Computed values

compound & space group & method & result \\
\hline
Ca2Pd6SiB & R-3m & r²SCAN & Ca 3d PDOS at EF (states/eV/Ca atom) 0.19; Pd 4d PDOS at EF (states/eV/Pd atom) 0.17; Si 3p PDOS at EF (states/eV/Si atom) 0.57; B 2p PDOS at EF (states/eV/B atom) 0.56 \\
tetragonal Sr2Pt3AgAs4 & P-4m2 & r²SCAN & mean Sr Bader volume 18.1 Å^3; mean Pt Bader volume 23.3 Å^3; mean Ag Bader volume 19.0 Å^3; mean As Bader volume 19.8 Å^3 \\